Calculated properties

Q: What does PBEsol give for YGaO3 (space group Pm-3m, #221)?
A: The lowest zone-centre optic mode frequency (negative when imaginary) is -164.6 cm-1, the average high-frequency dielectric constant is 5.034, the direction-averaged n(0) is 2.244 and the birefringence Δn (n_e − n_o) is 0.000.

Task: estimate the PBEsol result for Sc5HfN5 (space group C2/m, #12).
Answer: calculated electronic band gap 0.00 eV

Q: What does PBEsol+U give for CrGaF6 (space group P3, #143) (remark: doubtful: it includes the strain energy of another functional's geometry)?
A: The energy per atom referenced to the R-3 atomic arrangement is 0.118 meV per atom.

Q: What does PBEsol+DMFT give for CsCr5Te8 (space group C2/m, #12) (at 0.5 GPa)?
A: The largest paramagnetic-state d-shell local moment at long times is 3.420 Bohr magnetons and the highest instantaneous on-site magnetic moment of the d electrons is 3.624 Bohr magnetons.

Task: estimate the r2SCAN result for CoCuAuNi2 (space group P4mm, #99) (+1.6% biaxial strain in the (001) plane).
Answer: volume per atom 12.3 Å³/atom

Task: estimate the PET-MAD-S 1.6 (machine-learned potential) result for InB4P2As3 (space group Imm2, #44).
Answer: Hill-averaged shear modulus G_H 91.11 GPa, E_VRH 218.5 GPa, Poisson's ratio (Voigt–Reuss–Hill average) 0.199, Vickers hardness predicted by an empirical model 13.76 GPa, isotropic aggregate V_P 7.002 km s⁻¹ and v_t (polycrystal) 4.291 km s⁻¹

Q: What does GW (G₀W₀@PBE) give for ZnSc2SnN4 (space group Pm, #6)?
A: The calculated smallest direct gap is 1.695 eV.

Q: What does PBEsol give for IrCo5Ni (space group I4mm, #107)?
A: The magnetic moment per atom is 1.22 μ_B/atom.

Task: estimate the MVS result for Fe4PtNi (space group Cmmm, #65).
Answer: electronic density of states near the Fermi level (within about 0.2 eV) 0.850 states/eV per atom, electron spin polarization in an energy window around E_F -68.53 % and highest spin magnetic moment among all atomic sites 2.946 Bohr magnetons

Task: estimate the r2SCAN+D4 result for Cs2HgSe2 (space group C2/m).
Answer: m_e* 0.41 mₑ

Q: What does PBEsol give for Ni6Ga2In (space group C2/m, #12) (remark: without LO-TO splitting)?
A: The highest optical phonon frequency at Γ is 261 cm-1.

Q: What does MS0 give for WSCl4 (space group P-1, #2)?
A: The median photon energy hν for optical transitions is 4.922 eV.